When GeSiO4 (Cmmm) (+2% biaxial strain in the (001) plane) is calculated with DFT (LDA), the computed band gap is 2.81 eV. We ran DFT-r2SCAN on Te (Pm-3m) (at 4 GPa) and found that its computed band gap is 0.00 eV. In experiments on Te (helical chains) at ambient pressure, the band gap is 0.33 eV. When In2GaAlO6 (P-6m2) is calculated with HSE06@PBE, the computed band gap is 3.45 eV. We ran DFT-HSE06 on NaSr2SiI (P4mm) (-1% uniaxial deformation along [001]) and found that its computed band gap is 0.29 eV. We ran HSE06@PBE on a 2D sheet of SnGeS2Se2 and found that its computed band gap is 0.91 eV. When wurtzite BP (+3% uniaxial deformation along [11-20]) is calculated with DFT-HSE06, the computed band gap is 1.35 eV. In the lab, unstrained BP (F-43m) shows a band gap of 2.0 eV (298 K). We ran DFT-r2SCAN on SnGeO4 (Cmmm) (-1.2% uniaxial deformation along [010]) and found that its computed band gap is 1.83 eV. We ran HSE06@PBE on HfZrSi2O8 (C222) (-1% uniaxial deformation along [100]) and found that its computed band gap is 5.45 eV. When YMnAl (P4/nmm) is calculated with DFT (LDA), the computed band gap is 0.00 eV. We ran optB88-vdW on Zr2IrRuNi2Si4 (C222) and found that its computed band gap is 0.00 eV. We ran WC on CoPd3Cu2Sn6 (P-3m1) and found that its computed band gap is 0.00 eV. When Se (P3121) ([0001]–[11-20] shear strain: +3.6%) is calculated with HSE06@PBE, the computed band gap is 0.88 eV. In the lab, unstrained Se (P3121) shows a band gap of 1.8 eV (0 K).